Calculated properties

Within r²SCAN, rhombohedral SbAlF6 [R-3] is found to have a theoretical min. direct gap of 5.120 eV.
Within HSE06+D3, ICl3 [P-1] (at 6 GPa) (remark: without LO-TO splitting) is found to have a top zone-centre optical mode of 385 cm⁻¹.
Within r²SCAN, MgCd2Zn4O7 [Cm] (+0.5% biaxial strain in the (001) plane) is found to have a lowest zone-center optical phonon frequency (negative if imaginary) of 62.70 cm⁻¹.
tetragonal Li3AsO4 [I-42m] was studied in AM05, where its mean atomic volume equals 11 Å3/atom.
tetragonal Pt4MoW [P4/mmm] (+1.6% uniaxial strain along [001]) was studied in optB88-vdW, where its mean atomic volume equals 16 Å3/atom.
trigonal GaSc2Y3N6 [P3m1] was studied in r²SCAN, where its theoretical band gap equals 0.7 eV.
Within LDA (VWN), cubic InPt2Y [Fm-3m] is found to have an electronic density of states near the Fermi level (within about 0.2 eV) of 0.450 states/eV per atom and an average Fermi velocity of 8.353 10⁵ m/s.
Within r²SCAN, orthorhombic Zn2SiO4 [Pbam] (remark: without LO-TO splitting) is found to have a top zone-centre optical mode of 818 cm⁻¹.
Within PBEsol, RbNa5P2 [P3m1] (remark: without LO-TO splitting) is found to have a top zone-centre optical mode of 239 cm⁻¹.
Within PBEsol, rhombohedral Ge9C [R3m] is found to have a formation enthalpy of 0.3 eV/atom.
Cu [Fm-3m] (+2% uniaxial strain along [001]) was studied in PBEsol, where its ρλ perpendicular to the c-axis equals 6.552 10⁻¹⁶ Ω m², its product of resistivity and electron mean free path along the c direction equals 6.469 10⁻¹⁶ Ω m², its ΔE vs. the undeformed cell equals 1.138 meV atom⁻¹ and its axial stress under uniaxial loading (tensile positive) equals 1.748 GPa.
Within HISS, Ru2Ni [P-3m1] (+2.4% biaxial strain in the (0001) plane) is found to have a theoretical band gap of 0.0 eV.
Within SCAN, rhombohedral Mg4Te5O3 [R3] (remark: doubtful: it includes the strain energy of another functional's geometry) is found to have a formation enthalpy of -1.1 eV/atom.
Within r2SCAN+rVV10, rhombohedral Al2ScCNO [R-3m] (-3% uniaxial strain along [11-20]) is found to have a mean atomic volume of 11 Å3/atom.
Within rev-vdW-DF2, BaSr3H4P4 [Imm2] is found to have a mean atomic volume of 23 Å3/atom.
Within vdW-DF-cx, Pd2CuIn [P4/mmm] is found to have a mean atomic volume of 15 Å3/atom.